DFT results

HoY3Fe4Ge8O28 in P1, argon interstitial (Ar_i) | r2SCAN+U (remark: 4f moments left out) | binding energy of a single interstitial Ar atom: -2.97 eV | ΔV on adding one Ar atom: 18.9 Å3 | change in the cell's net magnetic moment due to a single argon interstitial: 0.00 Bohr magnetons
half-Heusler NiZnSb, argon interstitial (Ar_i) | DFT-r2SCAN | binding energy of a single interstitial Ar atom: -6.99 eV | ΔV on adding one Ar atom: 30.2 Å3 | change in the cell's net magnetic moment due to a single argon interstitial: 0.00 Bohr magnetons
BaMg3Ga2 in C2/m, interstitial Ar | DFT-r2SCAN | binding energy of a single interstitial Ar atom: -2.22 eV | ΔV on adding one Ar atom: 31.5 Å3 | change in the cell's net magnetic moment due to a single argon interstitial: 0.00 Bohr magnetons
HgCdTe2 in R3m, argon interstitial (Ar_i) | r2SCAN+rVV10 | binding energy of a single interstitial Ar atom: -1.61 eV | ΔV on adding one Ar atom: 25.6 Å3 | change in the cell's net magnetic moment due to a single argon interstitial: 0.00 Bohr magnetons
Pd5B in P21/c, argon interstitial (Ar_i) | DFT-r2SCAN (remark: for that concentration alone, with the framework broken) | binding energy of a single interstitial Ar atom: -5.63 eV
CdZn3Te4 in P-43m, interstitial Ar | r2SCAN+rVV10 | binding energy of a single interstitial Ar atom: -2.41 eV | ΔV on adding one Ar atom: 27.4 Å3 | change in the cell's net magnetic moment due to a single argon interstitial: 0.00 Bohr magnetons
Y3Zn7Ga4 in C2/m, argon interstitial (Ar_i) | DFT-r2SCAN (remark: with the framework broken) | binding energy of a single interstitial Ar atom: -4.99 eV
Mn2FeGe3 in Cmmm, argon interstitial (Ar_i) | DFT-r2SCAN | binding energy of a single interstitial Ar atom: -4.59 eV | ΔV on adding one Ar atom: 15.7 Å3 | change in the cell's net magnetic moment due to a single argon interstitial: 1.6 Bohr magnetons
Nb5N6 in P63/mcm, argon interstitial (Ar_i) | DFT-r2SCAN | binding energy of a single interstitial Ar atom: -7.05 eV | ΔV on adding one Ar atom: 15.0 Å3 | change in the cell's net magnetic moment due to a single argon interstitial: 0.00 Bohr magnetons
orthorhombic Gd2TiO5, argon interstitial (Ar_i) | DFT-r2SCAN | binding energy of a single interstitial Ar atom: -2.35 eV | ΔV on adding one Ar atom: 11.0 Å3 | change in the cell's net magnetic moment due to a single argon interstitial: 0.00 Bohr magnetons
Hg2CdTe3 in Cc, interstitial Ar | r2SCAN+rVV10 | binding energy of a single interstitial Ar atom: -1.58 eV | ΔV on adding one Ar atom: 24.9 Å3 | change in the cell's net magnetic moment due to a single argon interstitial: 0.00 Bohr magnetons